We ran rev-vdW-DF2 on the band of the symmetric C-H stretch of CH3 bonded to Si (3 modes per cell) at the reacting site after the step O-H* + SiMe3Cl → O-SiMe3* + HCl on amorphous SiO2 surface carrying 4.1 × 10¹⁴ OH/cm² (1.5 nm² cell) (remark: not checked against measurements; one small patch, and a learned potential made the glass; the product may have lower forms) and found that its infrared band strength per cell for out-of-plane polarisation is 0.9 km/mol.
We ran HSE06 on r2SCAN geometries on a Ga atom (bonded to 6 O at 1.95 to 2.05 Å) in non-crystalline In–Ga–Zn oxide with [In]:[Ga]:[Zn] = 2:2:1 (defect-free, quenched sample 7) (remark: such values missed their lab check; a learned potential made the glass; the sign means little, as η is near 1) and found that its ⁷¹Ga quadrupole coupling constant (C_Q) is -5.2 MHz.
When the antipolar Pbca phase of ZrO2 with Sm substituted on 12.5% of the cation sites and 3.12% of the O sites vacant for charge compensation (stress-free, one quasi-random Zr28Sm4O62 cell) is calculated with r2SCAN+rVV10, the mean net Bader charge of Sm is 2.21 e, the mean net Bader charge of Zr is 2.68 e and the mean net Bader charge of O is -1.35 e.
When an O atom (bonded to 3 In at 2.05 to 2.17 Å) in amorphous In-Zn oxide (In:Zn = 5:1) (defect-free, quenched sample 1) is calculated with r2SCAN with semicore states (remark: such values missed their lab check; a learned potential made the glass), the ¹⁷O C_Q is -4.58 MHz.
We ran rev-vdW-DF2//r2SCAN+rVV10 on the reaction Ni(CH3)* + Cl* → NiCl(CH3)(g) at the added Ni atom (originally bonded to 4 Cl) on NiCl2(10-14) with one added NiCl2 unit (1.44 nm² cell) (remark: not checked against measurements; another spin state is close in energy) and found that its energy required for desorption of the etch product is 1.99 eV.
We ran HISS on tellurium incorporated on the oxygen sublattice in baddeleyite-type hafnium oxide (on the O site with 3 Hf neighbours at a mean 2.08 Å, net spin 1 μB at charge +1 and 0 μB at charge 0) (remark: it has rearranged away from the named sites; one charge is never the lowest (negative U); the host also self-traps holes; such values missed their lab check) and found that its vertical photoluminescence energy for hole capture at charge 0 is 2.13 eV and its E_abs for hole photoemission to the valence band from q = +1 (vertical) is 4.38 eV.
When the initial uptake of MoCl5 after the inhibitor 3-hexyne (100 Pa; a layer with a one-molecule gap in each cell wherever it stays) on amorphous MoO3 slab model of molybdenum native oxide with 4.1 OH/nm² compared to an amorphous SiO2 slab with 4.1 OH/nm² (precursor at 10 Pa) is calculated with transition-state theory on optB88-vdW//r2SCAN+rVV10 (no better than guessing on published processes) (remark: r2SCAN+rVV10 missed its lab check on sticking probabilities; first steps on ideal surfaces, not a film's selectivity; one patch of a glass that a learned potential made; the limits are for a further step that takes 1 s or no time; the slab has a lower form; this approach missed its lab check on selectivity; uptake on SiO2 may be too low; uptake on oxidised Mo is rough), the lower-bound estimate of the decadic logarithm of the uptake-rate ratio of oxidised Mo to SiO2 at 400 °C is -1.6, the lower-bound estimate of the decadic logarithm of the uptake-rate ratio of oxidised Mo to SiO2 at 550 °C is -1.4, the upper end of the estimated range of log10 of the oxidized Mo to SiO2 uptake rate ratio at 400 °C is 0.4 and the upper end of the estimated range of log10 of the oxidized Mo to SiO2 uptake rate ratio at 550 °C is 0.7.
We ran r2SCAN meta-GGA on a Ga atom (bonded to 4 O; 3.32 Å from the defect) at interstitial H (charge +1; as a hydroxyl; nearest metals Ga at 2.4 Å, In at 2.6 Å, Zn at 2.8 Å, Ga at 3.2 Å and Zn at 3.3 Å) in amorphous InGaZnO4 of low density (4.75 g/cm³) (remark: such values missed their lab check; a learned potential made the glass) and found that its ⁷¹Ga quadrupole coupling constant (C_Q) is 29.7 MHz and its EFG asymmetry parameter η is 0.50.
We ran B2GP-PLYP-D3(BJ)//ωB97X-D3(BJ) on the gas-phase dissociation CoCp(OH2) → Co(OH2) + Cp (remark: not checked against measurements) and found that its bond dissociation energy (BDE) at 0 K is 3.61 eV.
We ran ωB97M-V//ωB97X-D3(BJ) on the gas-phase dissociation P(OMe)2 → P(OMe) + OCH3 (remark: not checked against measurements) and found that its bond dissociation energy (BDE) at 0 K is 3.62 eV.
We ran r2SCAN meta-GGA on a Ga atom (bonded to 5 O; 3.46 Å from the defect) at an O vacancy holding one H (charge -1; as H on metal; the missing O was bonded to 2 In, 1 Ga and 1 Zn; nearest metals In at 2.0 Å, In at 2.2 Å, Ga at 2.2 Å, Zn at 2.3 Å and Ga at 3.5 Å) in amorphous In-Ga-Zn oxide (In:Ga:Zn = 1:3:2) (remark: such values missed their lab check; a learned potential made the glass; metals trap two of the electrons, and in HSE06 such forms are almost never as stable as charge +1) and found that its ⁷¹Ga quadrupole coupling constant (C_Q) is -14.1 MHz and its EFG asymmetry parameter η is 0.45.
We ran PBEsol + transition-state theory with r2SCAN vibrations on copper dialuminide [I4/mcm, No. 140] (0.2 at.% excess Cu) (remark: the same calculation in r2SCAN missed its lab check on diffusion in compounds; a lower path may exist) and found that its Arrhenius activation energy of the c-axis mass-transport diffusion coefficient of Al (not the tracer coefficient) at 300 °C is 1.67 eV, its log10 of the mass-transport (non-tracer) diffusion coefficient of Al along the c axis in cm²/s at 100 °C is -25.2, its log10 of the mass-transport (non-tracer) diffusion coefficient of Al along the c axis in cm²/s at 300 °C is -17.3 and its log10 of the mass-transport (non-tracer) diffusion coefficient of Al along the c axis in cm²/s at 400 °C is -15.1.
When the reaction [C5H7O2]* + Ru(chd)(CO)3 → [C5H7O2]Ru(chd)(CO)2* + CO (Ru(chd)(CO)3 = tricarbonyl(1,3-cyclohexadiene)ruthenium) at a full inhibitor layer of acetylacetone (enol) (bound by Hacac → C5H7O2* + ½ H2; 2.5 per nm²), less one molecule per cell, on bare ruthenium(0001) (1.57 nm² cell, gas at 10 Pa) is calculated with transition-state theory on rev-vdW-DF2//r2SCAN+rVV10 (remark: not checked against measurements; an unconfirmed saddle; the product can fall back, so it assumes a further step that takes 1 s; with estimated vibrations), the base-10 logarithm of the per-site net rate in s⁻¹ at 150 °C, assuming no competing reactions is -19.2, the base-10 logarithm of the per-site net rate in s⁻¹ at 250 °C, assuming no competing reactions is -15.4 and the base-10 logarithm of the per-site net rate in s⁻¹ at 350 °C, assuming no competing reactions is -10.8.
We ran rev-vdW-DF2 on the band of the antisymmetric N-H stretch of weakly hydrogen-bonded NH2 bonded to Si (2 modes per cell) at the reacting site before the step N-H* + SiMe3Cl → N-SiMe3* + HCl on (0001) face of beta-Si3N4 carrying 6.0 NH2 sites and 6.0 NH sites per nm² (1.5 nm² cell) (remark: such values missed their lab check in r2SCAN+rVV10) and found that its intensity-weighted band centre (harmonic) is 3491 1/cm.
When the reaction Ti(acac)* + Hacac(g) → Ti(acac)2* + H* (on O) at a top Ti atom (originally bonded to 5 O) on bare anatase TiO2(101) (1.55 nm² cell) is calculated with RPBE//r2SCAN+rVV10 (remark: not checked against measurements; a state may be metastable), the ΔE_rxn for the ligand-uptake step is 0.32 eV.
We ran rev-vdW-DF2//r2SCAN+rVV10 on the reaction GeH4(g) + H* → GeH3* + H2(g) (exchange with a surface group; the molecule's Ge atom gives one of its own H atoms to the leaving group, and takes the surface's) at a surface Si atom on H-covered Si(001)-2×1, with one P atom just under the site (2.36 nm² cell) (remark: not checked against measurements; other bonds change too; the product isn't quite the equation's) and found that its energy change on going from the separated reactants to the separated products is 0.82 eV, its E(adsorbed products) − E(separated reactants), before desorption is 0.78 eV and its desorption energy E_des (gaseous product) is 0.04 eV.